Relaxed structures from a DFT study of interstitial N in Ga3AlAs4 (P-43m)

They can include metastable forms and reference structures, such as a clean host or a free molecule. Learned potentials proposed many of the starting structures, and made any amorphous part.

A periodic cell (Al6As24Ga18N, charge -2, net moment 1 μB), relaxed in HSE06 with forces of up to 0.12 eV/Å left:
49
Lattice="-5.6712 -5.6712 5.6712 -5.6712 5.6712 5.6712 -5.6712 0 -11.3425" pbc="T T T"
As -7.077 1.393 -7.141
As -9.824 -1.506 -7.013
Al -11.301 -0.059 -5.707
Al -5.632 -0.001 -5.723
Ga -8.519 2.733 -5.696
Ga -8.184 -3.049 -5.458
As -10 -4.236 -4.259
As -9.967 1.398 -4.261
As -4.243 1.391 -4.25
As -7.105 -1.219 -4.23
Ga -11.302 2.911 -2.868
Ga -11.319 -2.775 -2.79
Ga -8.587 0.023 -2.76
Ga -2.871 -0.047 -2.809
Ga -5.68 2.739 -2.812
As -12.745 1.412 -1.623
As -4.345 -1.495 -1.495
As -9.844 4.35 -1.509
As -15.572 -1.425 -1.424
As -7.107 1.4 -1.354
As -10.052 -1.297 -1.29
As -7.116 -4.218 -1.242
Ga -8.582 -2.757 0.039
Al -5.654 -0.044 -0.01
Ga -8.533 2.906 -0.034
Al -11.63 0.239 0.237
As -12.758 -1.622 1.402
As -7.077 -1.413 1.449
As -1.427 -1.396 1.373
N -12.665 1.381 1.364
As -9.805 1.407 1.419
As -4.259 1.401 1.411
As -7.086 4.247 1.438
Ga -13.861 0.232 2.587
Ga -11.602 2.647 2.627
Ga -2.867 -0.047 2.842
Ga -5.669 2.821 2.844
Ga -5.63 -2.8 2.874
Ga -8.472 -0.007 2.881
As -7.091 -4.261 4.222
As -9.957 -1.425 4.254
As -7.071 1.411 4.294
Al -5.679 -5.665 5.641
Ga -8.541 2.873 5.63
Ga -8.517 -2.859 5.65
Al -11.348 0.004 5.715
As -7.085 -1.446 7.049
As -9.934 1.437 7.072
Ga -8.517 -0.012 8.423

A periodic cell (Al6As24Ga18N, charge +1, net moment 2 μB), relaxed in HSE06 with forces of up to 0.33 eV/Å left:
49
Lattice="-5.6712 -5.6712 5.6712 -5.6712 5.6712 5.6712 -5.6712 0 -11.3425" pbc="T T T"
As -7.149 1.418 -7.077
Ga -8.622 -2.816 -5.681
Ga -8.585 2.815 -5.67
Al -11.353 -0.023 -5.621
Al -5.771 0.007 -5.633
As -7.259 -1.365 -4.254
As -4.291 1.402 -4.28
As -10.007 -4.216 -4.212
As -9.992 1.422 -4.22
Ga -5.959 -2.937 -2.955
Ga -2.896 -0.027 -2.859
Ga -11.394 -2.774 -2.752
Ga -8.621 0.03 -2.766
Ga -11.443 2.814 -2.842
As -4.328 -1.566 -1.577
As -7.035 1.399 -1.48
As -7.234 -4.271 -1.379
As -12.897 1.444 -1.44
As -10.055 4.247 -1.396
As -10.065 -1.267 -1.257
Ga -8.294 3.055 -0.232
Al -5.639 -0.071 -0.082
Ga -8.608 -2.781 0.009
Al -0.051 0.016 0.015
Al -11.606 0.169 0.163
As -7.034 -1.487 1.376
As -1.473 -1.418 1.396
As -9.206 1.348 1.356
N -10.993 1.43 1.402
As -4.276 1.373 1.373
As -7.04 4.316 1.41
As -12.887 -1.44 1.455
Ga -5.674 -2.9 2.836
Ga -11.348 -2.818 2.764
Ga -2.873 -0.01 2.832
Ga -5.663 2.812 2.797
Ga -14.306 -0.014 2.857
Ga -8.255 -0.228 3.051
As -7.142 -4.284 4.233
As -4.328 -1.407 4.234
As -9.971 -1.427 4.256
As -7.035 1.438 4.306
As -4.315 4.251 4.26
Al -11.347 0.072 5.64
Ga -8.552 2.842 5.631
Ga -8.526 -2.856 5.67
As -7.132 -1.426 7.101
As -9.924 1.417 7.065
Ga -8.569 -0.031 8.497

A periodic cell (Al6As24Ga18N, charge +1), relaxed in HSE06:
49
Lattice="-5.6712 -5.6712 5.6712 -5.6712 5.6712 5.6712 -5.6712 0 -11.3425" pbc="T T T"
As -7.16 1.423 -7.087
Ga -8.617 -2.806 -5.675
Ga -8.607 2.795 -5.669
Al -5.774 0.025 -5.641
As -7.27 -1.324 -4.256
As -4.301 1.404 -4.258
As -9.999 -4.211 -4.205
As -10.029 1.422 -4.229
Ga -5.962 -2.902 -3
Ga -2.864 -0.01 -2.858
Ga -5.71 2.833 -2.861
Ga -8.659 0.037 -2.764
Ga -11.454 2.81 -2.819
Ga -11.394 -2.771 -2.747
As -4.304 -1.558 -1.596
As -7.213 -4.264 -1.413
As -12.886 1.422 -1.402
As -7.105 1.39 -1.418
As -10.062 4.245 -1.38
As -10.066 -1.264 -1.231
Al -5.641 -0.084 -0.092
Ga -8.328 3.101 -0.113
Ga -8.6 -2.801 -0.004
Al -0.042 0.016 0.026
Al -11.634 0.143 0.242
As -6.975 -1.559 1.342
As -1.468 -1.419 1.4
N -10.978 1.402 1.432
As -9.229 1.426 1.42
As -4.278 1.371 1.355
As -6.973 4.385 1.408
As -12.917 -1.489 1.476
Ga -5.639 -2.934 2.831
Ga -2.883 -0.013 2.824
Ga -5.65 2.828 2.781
Ga -8.28 -0.272 2.9
Ga -14.309 -0.026 2.864
As -9.956 -1.424 4.225
As -4.331 -1.413 4.231
As -7.075 1.431 4.221
As -7.126 -4.275 4.25
As -4.306 4.252 4.261
Al -11.304 0.1 5.606
Ga -8.53 2.84 5.62
Ga -8.531 -2.846 5.662
Al -5.719 -0.02 5.679
As -7.123 -1.431 7.092
As -9.873 1.403 7.058
Ga -8.546 -0.041 8.503

A periodic cell (Al6As24Ga18N, charge +2, net moment 1 μB), relaxed in DD-RSH-CAM with forces of up to 0.28 eV/Å left:
49
Lattice="-5.6712 -5.6712 5.6712 -5.6712 5.6712 5.6712 -5.6712 0 -11.3425" pbc="T T T"
As -9.848 -1.587 -7.134
As -7.14 1.346 -6.988
Ga -8.347 3.095 -5.836
Ga -8.432 -2.952 -5.676
Al -11.323 -5.637 -5.646
Al -5.679 -0.035 -5.589
Al -11.135 -0.504 -5.439
As -10.402 2.075 -4.718
N -9.971 0.374 -4.28
As -9.91 -4.267 -4.224
As -12.828 -1.607 -4.166
As -7.055 -1.523 -4.242
As -4.25 1.379 -4.227
Ga -8.638 -0.182 -2.955
Ga -2.841 -0.058 -2.835
Ga -5.706 2.751 -2.83
Ga -11.37 -2.961 -2.746
Ga -11.508 3.103 -2.664
As -7.211 1.313 -1.533
As -9.946 -1.507 -1.38
As -4.201 -1.473 -1.385
As -12.66 1.364 -1.443
As -9.875 4.283 -1.335
Al -5.715 -0.028 -0.079
Ga -8.498 -2.903 0.017
Al -11.271 -0.017 0.011
Ga -8.451 2.774 -0.007
As -7.016 -1.477 1.405
As -9.901 1.428 1.449
As -4.359 1.389 1.403
As -12.703 -1.375 1.461
As -1.493 -1.234 1.483
As -7.075 4.168 1.476
Ga -8.754 -0.345 2.612
Ga -5.659 -2.944 2.838
Ga -14.175 0.001 2.856
Ga -2.959 0.074 2.9
Ga -11.333 2.787 2.923
Ga -5.58 2.853 2.919
As -7.092 -4.321 4.248
As -9.978 -1.512 4.33
As -12.744 1.351 4.299
As -6.485 1.557 4.869
Ga -8.52 -2.958 5.675
Al -11.356 -0.056 5.724
Ga -8.427 2.868 5.771
As -9.901 1.397 7.032
Ga -8.424 0.067 8.419
As -9.877 -1.244 9.851

A periodic cell (Al6As24Ga18N, charge +1), relaxed in DD-RSH-CAM with forces of up to 0.44 eV/Å left:
49
Lattice="-5.6712 -5.6712 5.6712 -5.6712 5.6712 5.6712 -5.6712 0 -11.3425" pbc="T T T"
As -7.049 1.37 -7.113
Ga -8.227 -2.588 -5.796
Al -5.527 0.089 -5.674
Ga -8.49 2.794 -5.727
Al -11.221 5.471 -5.461
As -9.926 1.443 -4.26
As -9.9 -3.492 -4.235
As -6.95 -1.258 -4.239
Ga -5.672 -2.834 -2.841
Ga -8.489 0.062 -2.847
Ga -11.375 2.794 -2.808
Ga -5.624 2.801 -2.819
Ga -11.585 -2.564 -2.703
Ga -2.745 0 -2.737
As -7.228 -4.283 -1.588
As -4.263 -1.42 -1.41
As -9.888 -1.349 -1.395
As -12.793 1.358 -1.411
As -7.065 1.418 -1.394
As -9.942 4.207 -1.399
Ga -8.47 -2.838 -0.024
Al -11.339 0.018 0.028
Al -5.657 -0.008 0.01
Ga -8.489 2.83 0.017
As -12.686 -1.516 1.355
As -7.079 -1.413 1.417
N -15.652 0.423 1.425
As -9.927 1.426 1.415
As -4.258 1.416 1.42
As -7.089 4.275 1.413
As -9.808 -4.235 1.467
Ga -14.269 -0.236 2.661
Ga -8.523 -0.016 2.825
Ga -2.835 -0.008 2.804
Ga -5.696 2.824 2.814
Ga -5.714 -2.847 2.878
As -7.11 1.411 4.235
As -4.276 4.208 4.243
As -9.93 -1.415 4.262
As -4.293 -1.38 4.273
As -6.947 -4.3 4.435
Al -11.443 0.008 5.576
Ga -8.501 -2.845 5.673
Al -5.692 0.058 5.685
Ga -8.562 2.788 5.656
As -10.061 1.434 7.037
As -7.213 -1.27 7.068
As -7.16 4.153 7.116
Ga -8.672 0.066 8.504

A periodic cell (Al6As24Ga18N, net moment 1 μB), relaxed in DD-RSH-CAM with forces of up to 0.31 eV/Å left:
49
Lattice="-5.6712 -5.6712 5.6712 -5.6712 5.6712 5.6712 -5.6712 0 -11.3425" pbc="T T T"
As -7.033 1.386 -7.12
Ga -8.347 -2.578 -5.825
Al -5.561 0.069 -5.655
Ga -8.474 2.793 -5.722
Al -11.166 5.465 -5.481
As -7.01 -1.284 -4.256
As -9.932 1.447 -4.259
As -9.919 -3.535 -4.25
Ga -5.715 -2.821 -2.829
Ga -8.508 0.051 -2.834
Ga -11.391 2.796 -2.802
Ga -5.623 2.797 -2.815
Ga -11.496 -2.573 -2.682
Ga -2.737 0.011 -2.74
As -7.248 -4.302 -1.578
As -4.265 -1.416 -1.419
As -12.817 1.384 -1.395
As -7.072 1.418 -1.389
As -9.96 4.176 -1.356
As -9.917 -1.298 -1.332
Ga -8.488 -2.832 -0.028
Al -5.658 -0.01 0.005
Ga -8.504 2.81 0.045
Al -11.367 0.054 0.07
As -12.694 -1.512 1.385
As -7.081 -1.418 1.416
N -15.621 0.341 1.425
As -4.242 1.441 1.363
As -7.086 4.27 1.413
As -9.817 -4.246 1.465
As -9.943 1.436 1.468
Ga -14.314 -0.26 2.693
Ga -8.524 -0.021 2.833
Ga -2.814 0.039 2.752
Ga -5.68 2.812 2.795
Ga -5.692 -2.834 2.876
As -4.265 -1.302 4.185
As -7.105 1.416 4.233
As -4.254 4.187 4.213
As -9.927 -1.414 4.272
As -6.92 -4.311 4.426
Al -11.445 0.018 5.581
Ga -8.458 -2.824 5.661
Al -5.677 0.05 5.668
Ga -8.559 2.795 5.654
As -10.048 1.427 7.038
As -7.162 -1.286 7.087
As -7.139 4.167 7.089
Ga -8.636 0.056 8.489

A periodic cell (Al6As24Ga18N, charge -1), relaxed in DD-RSH-CAM with forces of up to 0.33 eV/Å left:
49
Lattice="-5.6712 -5.6712 5.6712 -5.6712 5.6712 5.6712 -5.6712 0 -11.3425" pbc="T T T"
As -7.015 1.427 -7.129
Ga -8.405 -2.622 -5.698
Al -11.328 0.039 -5.663
Al -5.59 0.05 -5.683
Ga -8.452 2.816 -5.704
Al -11.121 5.523 -5.431
As -10.238 -3.647 -4.565
As -6.999 -1.288 -4.232
As -9.916 1.451 -4.247
Ga -5.698 -2.82 -2.81
Ga -8.494 0.048 -2.818
Ga -2.771 0.017 -2.79
Ga -11.374 2.81 -2.783
Ga -5.589 2.789 -2.809
Ga -11.369 -2.608 -2.736
As -4.252 -1.411 -1.413
As -12.811 1.418 -1.36
As -7.053 1.418 -1.379
As -9.896 -1.3 -1.315
As -9.926 4.163 -1.327
Ga -8.476 -2.825 -0.001
Al -5.645 -0.01 0.023
Al -11.366 0.046 0.075
Ga -8.489 2.792 0.072
As -9.841 -4.27 1.43
As -12.667 -1.511 1.424
As -7.062 -1.422 1.444
As -4.227 1.452 1.373
As -7.07 4.261 1.419
N -15.551 0.252 1.511
As -9.934 1.418 1.49
Ga -14.256 -0.226 2.762
Ga -2.802 0.053 2.777
Ga -5.653 2.827 2.82
Ga -5.69 -2.847 2.927
Ga -8.505 -0.022 2.86
As -12.873 1.376 4.15
As -4.23 -1.307 4.206
As -4.244 4.217 4.242
As -9.896 -1.43 4.296
As -7.085 1.424 4.254
As -6.971 -4.384 4.373
Al -11.401 0.014 5.614
Ga -8.403 -2.842 5.668
Ga -8.535 2.816 5.676
As -7.133 -1.287 7.116
As -10.02 1.444 7.069
As -7.116 4.195 7.105
Ga -8.598 0.063 8.514

A periodic cell (Al6As24Ga18N, charge -3), relaxed in DD-RSH-CAM with forces of up to 0.28 eV/Å left:
49
Lattice="-5.6712 -5.6712 5.6712 -5.6712 5.6712 5.6712 -5.6712 0 -11.3425" pbc="T T T"
As -7.086 1.391 -7.127
As -9.817 -1.516 -6.988
Al -11.288 -0.055 -5.702
Al -5.634 -0.017 -5.726
Ga -8.519 2.736 -5.68
Ga -8.208 -3.133 -5.397
As -10.113 -4.234 -4.254
As -4.235 1.388 -4.272
As -7.101 -1.235 -4.241
As -9.962 1.394 -4.245
Ga -11.302 2.912 -2.853
Ga -11.355 -2.756 -2.775
Ga -2.885 -0.055 -2.809
Ga -8.569 0.003 -2.755
Ga -5.666 2.738 -2.827
As -12.75 1.416 -1.618
As -4.369 -1.51 -1.517
As -9.828 4.355 -1.512
As -15.575 -1.399 -1.398
As -7.076 1.394 -1.362
As -10.071 -1.276 -1.273
As -7.106 -4.232 -1.242
Ga -8.572 -2.754 0.016
Al -5.622 -0.048 -0.019
Al -0.064 0.013 -0.025
Ga -8.493 2.904 -0.041
Al -11.631 0.296 0.296
As -12.756 -1.614 1.409
As -7.047 -1.428 1.43
As -1.442 -1.41 1.386
N -12.714 1.373 1.373
As -9.719 1.414 1.418
As -4.258 1.409 1.417
As -7.063 4.257 1.445
Ga -13.895 0.276 2.538
Ga -11.615 2.541 2.535
Ga -5.615 -2.792 2.873
Ga -8.413 0.004 2.861
Ga -2.881 -0.05 2.858
Ga -5.657 2.832 2.864
As -7.103 -4.252 4.195
As -9.943 -1.403 4.23
As -7.054 1.421 4.321
Ga -8.524 -2.851 5.638
Ga -8.555 2.89 5.623
Al -11.342 0.005 5.71
As -7.097 -1.432 7.037
As -9.934 1.437 7.066
Ga -8.514 -0.001 8.423

A periodic cell (Al6As24Ga18N, charge +3), relaxed in DD-RSH-CAM with forces of up to 0.12 eV/Å left:
49
Lattice="-5.6712 -5.6712 5.6712 -5.6712 5.6712 5.6712 -5.6712 0 -11.3425" pbc="T T T"
As -9.862 -1.594 -7.112
As -7.091 1.313 -7.008
Ga -8.171 3.158 -5.911
Ga -8.446 -2.942 -5.651
Al -11.326 -5.646 -5.646
Al -5.654 -0.036 -5.554
Al -11.14 -0.451 -5.444
As -10.5 2.176 -4.811
N -10.021 0.554 -4.328
As -9.907 -4.293 -4.227
As -12.801 -1.616 -4.173
As -7.084 -1.49 -4.235
As -4.222 1.387 -4.217
Ga -8.693 -0.09 -3.013
Ga -14.073 0.024 -2.906
Ga -11.335 -2.953 -2.758
Ga -5.688 -2.874 -2.753
Ga -2.831 -0.084 -2.835
Ga -5.679 2.736 -2.808
Ga -11.583 3.172 -2.501
As -7.215 1.309 -1.543
As -9.932 -1.473 -1.41
As -4.22 -1.478 -1.387
As -12.68 1.337 -1.405
As -9.84 4.29 -1.313
Al -5.734 -0.048 -0.086
Ga -8.494 -2.884 0.001
Al -11.242 -0.018 0.023
Ga -8.435 2.748 0.005
As -7.027 -1.476 1.414
As -4.319 1.337 1.376
As -12.677 -1.367 1.496
As -1.484 -1.309 1.453
As -9.905 1.439 1.458
As -7.059 4.153 1.468
Ga -8.757 -0.334 2.622
Ga -5.676 -2.938 2.849
Ga -14.166 0.013 2.864
Ga -2.949 0.036 2.924
Ga -5.583 2.79 2.866
As -7.093 -4.338 4.245
As -9.959 -1.521 4.338
As -12.736 1.352 4.311
As -6.554 1.541 4.813
Ga -8.499 -2.961 5.674
Al -11.352 -0.075 5.717
Ga -8.498 2.815 5.764
As -9.926 1.351 7.082
As -9.906 -1.325 9.871

A periodic cell (Al6As24Ga18N, charge -2, net moment 1 μB), relaxed in DD-RSH-CAM with forces of up to 0.20 eV/Å left:
49
Lattice="-5.6712 -5.6712 5.6712 -5.6712 5.6712 5.6712 -5.6712 0 -11.3425" pbc="T T T"
As -7.072 1.39 -7.143
As -9.817 -1.513 -7
Al -11.298 -0.062 -5.708
Al -5.626 0.001 -5.728
Ga -8.521 2.73 -5.7
Ga -8.18 -3.045 -5.458
As -10 -4.239 -4.263
As -9.97 1.394 -4.262
As -4.242 1.389 -4.254
As -7.101 -1.208 -4.235
Ga -11.298 2.918 -2.869
Ga -11.313 -2.773 -2.789
Ga -2.875 -0.051 -2.807
Ga -8.59 0.021 -2.755
Ga -5.678 2.737 -2.809
As -12.742 1.412 -1.625
As -4.359 -1.501 -1.501
As -9.837 4.363 -1.517
As -15.574 -1.422 -1.422
As -10.062 -1.288 -1.28
As -7.106 1.397 -1.348
As -7.113 -4.221 -1.234
Ga -8.584 -2.751 0.038
Al -5.652 -0.047 -0.011
Ga -8.537 2.91 -0.037
Al -11.637 0.241 0.239
As -12.758 -1.625 1.4
As -7.073 -1.412 1.448
As -1.426 -1.395 1.37
N -12.668 1.38 1.364
As -9.812 1.41 1.417
As -4.261 1.396 1.41
As -7.085 4.248 1.437
Ga -13.858 0.23 2.59
Ga -11.609 2.65 2.627
Ga -2.869 -0.052 2.845
Ga -5.669 2.819 2.845
Ga -5.626 -2.799 2.878
Ga -8.474 -0.005 2.879
As -7.09 -4.265 4.221
As -9.96 -1.421 4.255
As -7.068 1.408 4.298
Al -5.679 -5.664 5.641
Ga -8.518 -2.861 5.649
Ga -8.544 2.875 5.626
Al -11.346 0.002 5.718
As -7.081 -1.446 7.045
As -9.935 1.436 7.07
Ga -8.517 -0.014 8.421

A periodic cell (Al6As24Ga18N, charge +1, net moment 2 μB), relaxed in DD-RSH-CAM with forces of up to 0.30 eV/Å left:
49
Lattice="-5.6712 -5.6712 5.6712 -5.6712 5.6712 5.6712 -5.6712 0 -11.3425" pbc="T T T"
As -7.146 1.416 -7.075
Ga -8.625 -2.814 -5.682
Ga -8.583 2.818 -5.672
Al -11.352 -0.019 -5.62
Al -5.77 0.009 -5.632
As -7.254 -1.362 -4.257
As -4.288 1.399 -4.285
As -10.011 -4.216 -4.213
As -9.987 1.419 -4.221
Ga -5.956 -2.939 -2.956
Ga -2.895 -0.029 -2.859
Ga -8.618 0.029 -2.76
Ga -11.442 2.813 -2.846
Ga -11.391 -2.771 -2.747
As -4.331 -1.567 -1.581
As -7.03 1.397 -1.475
As -7.228 -4.278 -1.378
As -12.894 1.445 -1.437
As -10.064 4.246 -1.392
As -10.068 -1.26 -1.249
Ga -8.3 3.053 -0.227
Al -5.636 -0.074 -0.085
Ga -8.605 -2.779 0.006
Al -0.051 0.018 0.016
Al -11.609 0.166 0.162
As -7.032 -1.481 1.372
As -1.471 -1.414 1.393
As -9.216 1.342 1.35
N -10.999 1.426 1.399
As -4.279 1.368 1.368
As -7.036 4.32 1.407
As -12.885 -1.437 1.459
Ga -5.675 -2.901 2.834
Ga -11.344 -2.822 2.764
Ga -2.874 -0.01 2.832
Ga -5.664 2.811 2.795
Ga -14.313 -0.016 2.861
Ga -8.261 -0.225 3.049
As -7.141 -4.286 4.236
As -4.333 -1.404 4.235
As -9.978 -1.424 4.259
As -7.032 1.436 4.309
As -4.32 4.254 4.263
Al -11.343 0.074 5.644
Ga -8.55 2.844 5.629
Ga -8.529 -2.855 5.67
As -7.127 -1.426 7.097
As -9.919 1.417 7.065
Ga -8.566 -0.035 8.498

A periodic cell (Al6As24Ga18N, charge +1), relaxed in DD-RSH-CAM with forces of up to 0.12 eV/Å left:
49
Lattice="-5.6712 -5.6712 5.6712 -5.6712 5.6712 5.6712 -5.6712 0 -11.3425" pbc="T T T"
As -7.156 1.422 -7.084
Ga -8.618 -2.804 -5.676
Ga -8.608 2.796 -5.669
Al -5.778 0.024 -5.638
As -7.267 -1.324 -4.254
As -4.305 1.4 -4.261
As -9.998 -4.211 -4.203
As -10.032 1.419 -4.231
Ga -5.958 -2.917 -3.009
Ga -2.864 -0.014 -2.86
Ga -5.711 2.835 -2.861
Ga -8.661 0.036 -2.76
Ga -11.457 2.809 -2.819
Ga -11.391 -2.767 -2.742
As -4.308 -1.566 -1.601
As -7.214 -4.266 -1.409
As -12.885 1.418 -1.4
As -7.099 1.384 -1.415
As -10.071 4.244 -1.373
As -10.075 -1.254 -1.22
Al -5.636 -0.089 -0.098
Ga -8.327 3.102 -0.114
Ga -8.603 -2.797 -0.004
Al -0.04 0.021 0.028
Al -11.633 0.154 0.248
As -6.97 -1.555 1.336
As -4.278 1.364 1.348
As -1.463 -1.415 1.394
N -10.974 1.4 1.424
As -9.233 1.427 1.42
As -6.967 4.388 1.405
As -12.914 -1.484 1.474
Ga -5.639 -2.935 2.832
Ga -2.88 -0.013 2.823
Ga -5.649 2.825 2.777
Ga -8.278 -0.27 2.902
Ga -14.313 -0.031 2.869
As -9.961 -1.418 4.228
As -4.335 -1.407 4.233
As -7.069 1.43 4.225
As -7.125 -4.279 4.252
As -4.313 4.254 4.265
Al -11.305 0.104 5.604
Ga -8.528 2.841 5.618
Ga -8.531 -2.844 5.661
Al -5.718 -0.019 5.679
As -7.12 -1.428 7.09
As -9.874 1.401 7.053
Ga -8.549 -0.044 8.503
